Calculated properties

When pyrochlore Ca2Sb2O7 is calculated with HSEsol, the formation energy per atom is -2.25 eV/atom.